Computed values

Within DFT (PBEsol), the band of the Hf-N stretch of N bonded to two C and Hf (mixed with the rock of CH3 bonded to N; the higher in wavenumber of 2 such; one mode per cell) at the reacting site before the step O-H* + O-Hf(C5H5)(NMe2)2* → (O)2Hf(C5H5)(NMe2)* + HNMe2 (earlier: HfCp(NMe2)3 binds at O-H and loses NMe2 as HNMe2) on amorphous SiO2 with 4.1 OH per nm² (1.5 nm² cell) (remark: such values missed their lab check in r2SCAN+rVV10; one small patch, and a learned potential made the glass) is found to have a harm. freq. of 529 cm^-1.